Computed values

DFT-r2SCAN gives CuMg4Pt5 in P4/mmm, #123 a density of states at the Fermi level with spin-orbit coupling of 0.27 per eV per atom and a binding energy per atom relative to free atoms (SOC included) of 4.37 eV/atom.

DFT-r2SCAN gives strontium scandate in C2/c, #15 a bulk elastic modulus of 135 GPa.

DFT-r2SCAN gives CdZn3S4 in P-43m an energy spacing of the two uppermost valence bands of 0.00 eV.

DFT-r2SCAN predicts that CoGaNd in Pnma, #62 has a modulus of rigidity of 44.2 GPa, a Young's modulus of elasticity of 110 GPa, a Poisson's ratio ν of 0.24, a crystal density of 7.77 g/cm^3, a bulk modulus B of 70.7 GPa and a universal elastic anisotropy (A_U) of 0.19.

DFT-r2SCAN predicts that Ge2InLa4 in I-42d, #122 has an unscreened plasma frequency of 1.60 eV, a root-mean-square Fermi velocity of 1.76 ×10⁵ m/s, a ρ·λ of 37.8 ×10⁻¹⁶ Ω m², a ħω_p,min of 1.50 eV, a maximum plasma frequency of 1.65 eV and a resistivity × MFP along the best axis of 35.7 ×10⁻¹⁶ Ω m².

r²SCAN shifted to the HSE06 gap with spin–orbit coupling predicts that dibismuth trisulfate in R-3, #148 has a direct-transition absorption onset at α = 1 × 10⁴ cm⁻¹ of 4.69 eV, a calculated offset of the absorption onset above the band gap of 0.00 eV, a direct-transition absorption onset at α = 10 × 10⁴ cm⁻¹ of 4.75 eV, a direct-transition absorption coefficient α(589 nm) of 0.00 per μm and an ideal PCE at 0.5 μm absorber thickness (direct transitions only) of 0.0 %.

r²SCAN+U predicts that CuTa2O6 in P-1 has a maximum sphere-projected spin moment of 0.73 μ_B.

DFT-HSE06 predicts that lanthanum dimolybdate in P1, #1 has a calculated band gap of 4.47 eV.

r²SCAN+rVV10 predicts that K4SbBr in C2/c has a K 3p electron count per atom (filled states) of 6.0, a centre of gravity of the occupied K 3p states with respect to the top of the valence band of -14.89 eV, a Sb 5s electron count per atom (filled states) of 1.8, a centre of gravity of the occupied Sb 5s states with respect to the top of the valence band of -7.30 eV, a Sb 5p electron count per atom (filled states) of 4.7 and a centre of gravity of the occupied Sb 5p states with respect to the top of the valence band of -0.37 eV.

DFT-r2SCAN predicts that HfTi3Sb2As2 in P3m1 has a Ti–As nearest-neighbor distance of 2.55 Å, a Hf–As nearest-neighbor distance of 2.65 Å and a Ti–Sb nearest-neighbor distance of 2.82 Å.

DFT-r2SCAN gives GaPt2Ti in I4/mmm, #139 a normalized volume derivative of the magnetic moment, (V/M)(dM/dV) of 0.94 and a bulk modulus B of 206 GPa.

DFT-r2SCAN gives La3AgGeS7 in P63 a germanium electric field gradient (V_zz) of -2.54 ×10²¹ V/m², a η_Q(Ge) of 0.00, a size of the Ge NMR quadrupolar coupling C_Q of 12.1 MHz and a Ge NQR frequency ν_NQR (highest line) of 2.01 MHz.

r²SCAN+rVV10 predicts that BaS3Te in Pna21, #33 has a distance to the convex hull of 12 meV per atom, an atomisation energy per atom of 3.87 eV/atom, a crystal density of 4.21 g/cm^3 and a spin-orbit-corrected formation energy per atom of -1.071 eV/atom.

DFT-r2SCAN gives BBa2Pt6Si in R-3m, #166 a density of states at the Fermi level with spin-orbit coupling of 0.34 per eV per atom.

DFT-r2SCAN predicts that Cu2Si2Sm in I4/mmm, #139 has a bulk elastic modulus of 123 GPa.

r²SCAN+rVV10 gives AuInLa2Te5 in Cmc21, #36 a distance to the convex hull of 61 meV per atom, an atomisation energy per atom of 4.18 eV/atom, a crystal density of 7.09 g/cm^3 and a spin-orbit-corrected formation energy per atom of -1.127 eV/atom.

Measurements on KIO4 (I41/a) find a formation enthalpy of -467.2 kJ/mol (298 K). DFT-r2SCAN predicts that KIO4 in I41/a has a formation energy from the elements of -0.76 eV/atom.

DFT-r2SCAN gives Np2O12Rb5 in C2/m, #12 an O 2p electron count per atom (filled states) of 4.4 and a normalized first moment of the occupied O 2p projected density of states about E_F of -2.93 eV.

r²SCAN+U predicts that åkermanite-type Ba2CoGe2O7 has a CBM effective mass of 0.44 m_0.

DFT-HSE06 predicts that LaVF6 in Fm-3m has a calculated smallest direct gap of 3.73 eV.

r²SCAN+U gives B7ClMn3O13 in F-43c, #219 a Mn 3d electron count per atom (filled states) of 5.1, a centre of gravity of the occupied Mn 3d states with respect to the top of the valence band of -2.58 eV, a B 2p electron count per atom (filled states) of 1.1, a centre of gravity of the occupied B 2p states with respect to the top of the valence band of -6.92 eV, an O 2p electron count per atom (filled states) of 5.0 and a centre of gravity of the occupied O 2p states with respect to the top of the valence band of -4.70 eV.

r²SCAN+rVV10 predicts that Na2Tl3AgCl6 in C2/m has a distance to the convex hull of 40 meV per atom, an atomisation energy per atom of 3.10 eV/atom, a crystal density of 5.21 g/cm^3 and a spin-orbit-corrected formation energy per atom of -1.356 eV/atom.

DFT-HSE06 predicts that AgBaBrTe in P4/nmm, #129 has a calculated smallest direct gap of 1.60 eV, a bandgap calculated with spin–orbit coupling (SOC) of 1.42 eV and a calculated spin-orbit-corrected direct band-gap energy of 1.42 eV.

DFT-r2SCAN predicts that Fe4PdPt5 in P4/mmm, #123 (remark: metallic, and in good metals electrons carry most of the heat) has a B/G of 2.62, a longitudinal speed of sound of 4.64 km/s, a transverse wave speed c_T of 2.33 km/s, an average elastic wave velocity v_m of 2.62 km/s, a Debye temperature T_D of 322 K and a lower limit of lattice thermal conductivity of 0.88 W/m·K.